Calculated properties

Calculations on a bilayer of GaSe-type GaInS2 (S-Ga-In-S from the bottom) on ZrS2 midway between AbC AbbA and AbC BccB stacking (sites lettered from the bottom, anions in capitals, strained to a common lattice) with r2SCAN+rVV10 (remark: not checked against measurements) yield an energy relative to AbC AbbA stacking of 20.43 meV per unit cell, an interlayer spacing d (between the facing atomic planes) of 3.198 Å and an electrostatic potential jump from the vacuum below to the vacuum above of -377.0 mV.
Calculations on a hydrogen–barium defect pair (H_i–Ba_Hf) in baddeleyite-type HfO2 (charge -1, atom: O with 2 Hf at 1.94 to 2.05 Å and 1 Ba at 2.38 Å, 2.4 Å from the defect) with HSE06 ΔSCF on r2SCAN geometries (remark: such values missed their lab check) yield an O 1s binding energy shift with respect to the corresponding site in the pristine bulk of -0.92 eV and an O 1s core-level binding energy shift relative to the average over O sites in the perfect crystal of -1.18 eV.
Calculations on an O vacancy holding one H (charge 0; as H on metal; the missing O was bonded to 2 In and 1 Ga; nearest metals Ga at 1.9 Å, In at 2.3 Å, Zn at 2.7 Å, In at 2.7 Å and In at 3.6 Å) in a-InGaZnO4 model prepared by cooling at 270 K/ps with r2SCAN (remark: not checked against measurements; a learned potential made the glass; it may ionize in a larger cell; this form is never the stable one in HSE06) yield an In, Ga and H hyperfine-induced ESR width (SD of the full spectrum about its centre) of 165.9 mT, an RMS field spread σ_B of the whole In, Ga and H EPR hyperfine pattern about its center of gravity (largest single-nucleus contribution excluded) of 28.2 mT and a normalized participation ratio of the spin density (~170-atom cell) of 0.020.
With PBEsol, we obtain for the band of the bend of OH bonded to Si (mixed with the Si-O stretch of OH bonded to Si; motion of the slab's own bonds; 3 modes per cell) at the reacting site after the step Ga-O-H* + HfCl4 → Ga-O-HfCl3* + HCl (earlier: GaMe3 binds at O-H and loses Me as CH4, then H2O replaces the grafted group's Me with OH, releasing CH4 (twice)) on alpha-cristobalite SiO2 (101) surface carrying 4.9 × 10¹⁴ single silanols/cm² (1.6 nm² cell) (remark: not checked against measurements; another conformer than in r2SCAN+rVV10; the product may have lower forms) an integrated IR absorption intensity per cell, polarised along the surface normal of 110 km/mol.
Calculations on N_i at the mixed-type threading dislocation (b = a+c) in AlN [P63mc] (Burgers vector 1/3⟨11-23⟩, line along [0001], glide plane (1-100), lowest core structure found, one defect per 10.0 Å of line) with r2SCAN (remark: this method missed its lab check in Si; the core shifts or is rebuilt, so it depends on the defects' spacing; may not be converged with the cell's size) yield a binding energy to the dislocation (positive = attractive) at a Fermi level 0.9 eV above the VBM of 3.77 eV and a binding energy to the dislocation (positive = attractive) at a Fermi level 3.58 eV above the VBM of 5.22 eV.
With PBE0-D3(BJ)/SMD//B3LYP-D4, we obtain for the Si–N bond-breaking reaction of Si(NHSiH3)(NH2)2-NHSiH3 (a cluster representing silicon nitride) with HF and H3PO4 in water (3 further explicit waters, etchant at 1 mol/L, its parts already together, associative path) (remark: this method missed its lab check; probably overstates the barrier, as another protonated group would leave first; ωB97M-V's Si-N barriers are far below those from measured etch rates) a Δ‡G at 25 °C (greatest increase from the reactants or any preceding local minimum) of 42.7 kJ/mol and a log10 of the Eyring rate constant per bond (s⁻¹) at 25 °C and 1 M preassociated etchant of 5.3.
With RPBE on r2SCAN geometries, we obtain for sodium diffusion via vacancies in Mo3Si [Pm-3n] (on Mo's site, paired with a vacancy of Mo) (remark: not checked against measurements) a vacancy–solute binding energy, positive for attraction of 1.10 eV.
With HSE06-D3//r2SCAN+rVV10, we obtain for SiMe2(NMe2)2 adsorbed on hydroxylated wurtzite ZnO(0001), with 5.6 bridging OH per nm² (coverage 0.92 per nm², intact) (remark: not checked against measurements; the slab has an unscreened polarization field; a bond of the surface opens) an electronic adsorption energy ΔE_ads, exothermic negative of -1.40 eV.
Calculations on thermal ALD of TiSi2 on Si/Ti-terminated C54-TiSi2(131) (axes a < b < c) from TiI4, then Si2Cl6, then H2 (doses: 10 Pa for 2 s then 100 Pa for 10 s then 100 Pa for 10 s, with 5 s purges) with a mean-field microkinetic model on RPBE//rev-vdW-DF2 (worse than guessing on published processes) (remark: this model missed its lab check; etching; that may be false, as this functional puts deposition too far uphill) yield a net Si loading per cycle at T = 300 °C of -0.38 atoms/nm² and a net Ti loading per cycle at T = 300 °C of -0.19 atoms/nm².
Calculations on gaseous As(O)H2 (name: dihydridooxoarsenic) with binary-encounter-Bethe (BEB) theory on Hartree-Fock orbitals with an ωB97M-V threshold (remark: this method missed its lab check; its ionization threshold is unsure) yield a total electron-impact ionization cross section at the peak of 5.44 Å².
With HSE06 + one-dimensional multiphonon theory, we obtain for interstitial hydrogen (H_i) in cuprite Cu2O (net spin 0 μB at charge +1 and 1 μB at charge 0, in a metastable form at charge 0) (remark: one vibration describes it poorly; from an extrapolated curve; near or past the s-wave limit, so it only shows fast capture; such values missed their lab check badly, and real capture can be far faster) a direct multiphonon electron capture cross-section at 300 K, charge state +1 of 4.6e-12 cm², a direct multiphonon electron capture cross-section at 150 K, charge state +1 of 9.6e-12 cm², a direct multiphonon electron capture cross-section at 450 K, charge state +1 of 2.9e-12 cm², a C_n (300 K, direct multiphonon capture, defect charge q = +1 before capture) of 5.9e-05 cm³/s and an E_a of the electron capture cross section around 300 K, defect initially in charge state +1 of -0.03 eV.
With ωB97X-D3(BJ), we obtain for the gas-phase protolysis Ti(N(CH3)2)3Cp + HI → Ti(N(CH3)2)2CpI + HN(CH3)2 a newly formed Ti–I bond distance in product 1 of 2.65 Å, a Ti-I Mayer BO (bond formed, product 1) of 1.03, a partial atomic charge (Hirshfeld) on Ti in product 1 of 0.36 e, a d(H–N) of the new bond in the second product of 1.01 Å and a BO_Mayer(H–N) of the new bond in product 2 of 0.98.
With PBEsol on r2SCAN geometries, we obtain for amorphous Ti47N33O20 with one Ti atom replaced by Mg (mean over sites) (remark: not checked against measurements; a learned potential made the glass) an E_sub (vs. bulk Mg and bulk Ti) of 1.73 eV.
With binary-encounter-Bethe (BEB) theory on G0W0 levels//ωB97X-D3(BJ), we obtain for gaseous GaMe(NHtBu) (name: (tert-butylamido)(methyl)gallium) (remark: not checked against measurements) a total ionization cross section at an incident electron energy of 8 eV of 0.0988 Å², a total ionization cross section at an incident electron energy of 10 eV of 0.618 Å², a total ionization cross section at an incident electron energy of 12 eV of 1.36 Å², a total ionization cross section at an incident electron energy of 15 eV of 3.50 Å², a total ionization cross section at an incident electron energy of 20 eV of 8.28 Å² and a total ionization cross section at an incident electron energy of 30 eV of 14.9 Å².
Calculations on a vacancy–nitrogen defect pair (VAl–NO) in θ-Al2O3 [C2/m] (charge +1, spin 1/2, on the Al site with 4 O at a mean 1.77 Å and the O site with 3 Al at a mean 1.83 Å, about C1 symmetry, nucleus: O with 1 N at 1.20 Å and 2 Al at 2.00 to 2.07 Å, 1.2 Å from the atom with the most spin) with PBEsol on HSE06 geometries (remark: the sign means little, as η is near 1) yield an electric quadrupole interaction constant eQV_zz/h of O-17 of -5.23 MHz.
With r2SCAN, we obtain for Al2O3/Al0.25Ga0.75N(0001) interface with a nearby nitrogen vacancy (6.1 Å into the Al0.25Ga0.75N from interface 2, the N face, (000-1), of Al0.25Ga0.75N against Al2O3, at a site bonded to 1 Al + 3 Ga) (remark: one site in one model; one charge is only metastable; the same calculation in HSE06 missed its lab check) an ε(0/-1) − E_VBM, Al0.25Ga0.75N of 2.90 eV.
Calculations on a vacancy–sulfur defect pair (VGa–SO) in monoclinic Ga2O3 (on the Ga site with 4 O neighbours at a mean 1.84 Å and the O site with 3 Ga neighbours at a mean 1.87 Å, net spin 1 μB at charge 0 and 0 μB at charge -1) with HSE06 (remark: the same atoms are lower as another defect) yield a (0/1-) defect level above the top of the valence band of 2.94 eV and a (0/1-) defect level below the bottom of the conduction band of 1.27 eV.
With HSE06, we obtain for interstitial silver (Ag_i) in hexagonal GaN (charge +2, spin 1/2, about Cs symmetry, nucleus: Ga with 4 N at 1.88 to 2.03 Å and 1 Ag at 2.53 Å, 4.24 Å from the atom with the most spin, mean of 2 alike) (remark: the isotropic part lacks core polarization) a Fermi contact term for ⁶⁹Ga of -9.23 MHz and a Ga-69 dipolar hyperfine constant A_dip (A∥ = A_iso + 2A_dip) of 0.64 MHz.
Calculations on interstitial H close to the interface of Al2O3 on the As-terminated (001) surface of GaAs (4.4 Å into the amorphous Al2O3 from interface 1, the upper As-terminated (001) face of GaAs against Al2O3, bonded to 1 O at charge +1, bonded to 1 Al at charge -1) with HISS (remark: one site in one model; shallow levels aren't counted; its depth differs with its charge) yield a most stable defect charge state with the Fermi energy at the valence-band maximum of GaAs of 1 e and a most stable defect charge when the Fermi energy is at the bottom of the GaAs conduction band of -1 e.
With r2SCAN, we obtain for an extra K atom in amorphous Ru37Ta37N26 (relaxed from the largest voids, mean over sites) (remark: this method missed its lab check; a learned potential made the glass; other atoms move most in some hops; single hops understate the barrier to diffusion) a min E_m (single hop) of 2.50 eV and a dissolution energy at the saddle point of the lowest-barrier hop, relative to bulk K of 5.14 eV.
Calculations on C on O's site in MgO [Fm-3m] (net spin 1 μB at charge -1 and 0 μB at charge -2) with r2SCAN yield a generalised configuration coordinate offset ΔQ between the -1 and -2 charge states of 1.19 amu^½ Å and a largest atomic displacement between the -1 and -2 charge states of 0.07 Å.
With r2SCAN, we obtain for HfO2:(Sc,P) in the polar Pca2₁ phase, on 3.12% and 3.12% of cation sites respectively (stress-free, one quasi-random Hf30ScPO64 cell, lowest unconstrained path found for polarization reversal in 32 formula units) (remark: not checked against measurements) a ferroelectric switching barrier of 45.9 meV per formula unit.
With optB88-vdW//rev-vdW-DF2, we obtain for the acetylacetonate complex Al(acac)(CH<sub>3</sub>)<sub>2</sub> adsorbed on the Al-terminated (10-11) surface of Ni<sub>2</sub>Al<sub>3</sub> (acac: acetylacetonate) (remark: the same calculation in rev-vdW-DF2 missed its lab check) an adsorbate binding energy (negative = attractive) of -2.87 eV and an energy of formation from Al(s), CH4(g), H2O(g) and H2(g) of 1.44 eV.
With RPBE on r2SCAN+rVV10 geometries, we obtain for a shorted capacitor of tetragonal (P4mm) BaTiO3 (001) on SrO-ended SrRuO3(001) and under TiN(001) (17 cation planes thick, ending in TiO2, cubic perovskite SrRuO3 and rock-salt TiN strained to fit the film, abrupt single-domain model, polarized away from the top interface, reached by spontaneous reversal from the opposite polarity) (remark: not checked against measurements; the top electrode is strained by up to 6.1%; sensitive to spin; carriers spilled into the film in r2SCAN+rVV10, so barriers and fields reflect a pinned band edge, not the interface) an out-of-plane E-field in the film (negative if depolarizing) of 0.1 MV/cm.